* ScS (100) [Fm-3m]/Sb (0001) [R-3m]: r2SCAN+rVV10 work of separation W_sep 0.737 J m-2, smallest cross-interface atomic separation 3.05 Å, contact potential difference -1.51 eV